DFT results

[r²SCAN+rVV10 with HSE06 band edges] GaAlSb2 (P-4m2), Ag_i, atomically ordered alloy (remark: a lower state may be missing): q_max (stable charge states) = 1 e
[HSE06] Sb adatom on freestanding monolayer 1T-ZrS2 (remark: a further charge may be stable): upper end of the range of stable charges = 2 e, minimum stable charge state = -1 e
[r²SCAN with HSE06 band edges] Al8SbAs7 (F-43m), N_i, atomically ordered alloy (remark: a lower state may be missing; a further charge may be stable): q_max (stable charge states) = 1 e, lowest thermodynamically stable charge state = -3 e
[DD-RSH-CAM] CdTe, Ru_Cd (remark: a charge may not be stable): q_max (stable charge states) = 2 e
[r²SCAN with HSE06 band edges] MgZn7Se8 (F-43m), F on Se's site, an ordered alloy, on the 16e site with 3 Zn + 1 Mg neighbours at a mean 2.47 Å (remark: this method missed its lab check): q_max (stable charge states) = 1 e, lowest thermodynamically stable charge state = -1 e
[DD-RSH-CAM] InAl3As4 (P-43m), Mo_i, atomically ordered alloy (remark: a lower state may be missing; a further charge may be stable; a charge may not be stable; this method missed its lab check): q_max (stable charge states) = 3 e
[DD-RSH-CAM] Al7BN8 (Cm), interstitial K, an ordered alloy (remark: a lower state may be missing; the carriers may be the host's own; a further charge may be stable; this method missed its lab check): q_max (stable charge states) = 1 e
[r²SCAN with HSE06 band edges] InAl7N8 (Cm), Ir_In, atomically ordered alloy: q_max (stable charge states) = 2 e, lowest thermodynamically stable charge state = -2 e
[r²SCAN with HSE06 band edges] 4H-SiC (P6_3mc), P_i (remark: a lower state may be missing; the guest may have taken a host atom's site; a further charge may be stable): q_max (stable charge states) = 5 e
[r²SCAN with HSE06 band edges] ScAl7N8 (Cm), Ce on Sc's site, an ordered alloy (remark: a further charge may be stable; not checked against measurements): q_max (stable charge states) = 1 e
[dielectric-dependent range-separated hybrid r²SCAN] Pb_Ga defect in a free-standing GaSe monolayer: upper end of the range of stable charges = 1 e, minimum stable charge state = -1 e
[DD-RSH-CAM] Pb2ZrTiO6 (R3m), Ru_Zr (remark: a charge may not be stable; a further charge may be stable): q_max (stable charge states) = 4 e
[HSE06] Ge4Se3S (P-1), Zn on Ge's site, an ordered alloy, on the 2i site with 1 S + 2 Se neighbours at a mean 2.53 Å (remark: a charge may not be stable): q_max (stable charge states) = 0.00 e, lowest thermodynamically stable charge state = -2 e
[DD-RSH-CAM] 2H-MoSe2 (P6_3/mmc), I_Se (remark: this method missed its lab check): q_max (stable charge states) = 1 e
[HSE06] MgZnO2 (Pmc2_1), Co_i, atomically ordered alloy (remark: a lower state may be missing; a further charge may be stable; this method missed its lab check): q_max (stable charge states) = 2 e, lowest thermodynamically stable charge state = 0.00 e
[HSE06] InAlP2 (P-4m2), Ge_P (remark: not checked against measurements): q_max (stable charge states) = 1 e, lowest thermodynamically stable charge state = -1 e
[r²SCAN with HSE06 band edges] ordered inverse spinel Zn2SnO4 (P4_122), Ba_Zn, Wyckoff position 4c, coordinated by 4 O at an average distance of 1.99 Å: q_max (stable charge states) = 1 e, lowest thermodynamically stable charge state = 0.00 e
[DD-RSH-CAM] Al2SbAs (P-4m2), Co on Al's site, an ordered alloy (remark: this method missed its lab check): q_max (stable charge states) = 0.00 e, lowest thermodynamically stable charge state = -1 e
[HSE06] α-GeTe (R3m), interstitial Na (remark: a lower state may be missing; a further charge may be stable; this method missed its lab check): q_max (stable charge states) = 1 e, lowest thermodynamically stable charge state = 0.00 e
[r²SCAN with HSE06 band edges] Si2CN4 (Aea2), Y on Si's site (remark: this method missed its lab check): q_max (stable charge states) = 3 e, lowest thermodynamically stable charge state = -1 e
[r²SCAN with HSE06 band edges] Ga3AlP4 (P-43m), Sb on Al's site, an ordered alloy: q_max (stable charge states) = 2 e, lowest thermodynamically stable charge state = 0.00 e
[r²SCAN+rVV10 with HSE06 band edges] 1T-HfS2 (P-3m1), Li on Hf's site (remark: a charge may not be stable; a further charge may be stable): q_max (stable charge states) = 1 e
[HSE06] wurtzite InN (P63mc), interstitial Ag (remark: a lower state may be missing; this method missed its lab check): q_max (stable charge states) = 1 e, lowest thermodynamically stable charge state = 0.00 e
[DD-RSH-CAM] trigonal Te, Co_i (remark: a lower state may be missing; a further charge may be stable; this method missed its lab check): q_max (stable charge states) = 1 e, lowest thermodynamically stable charge state = 0.00 e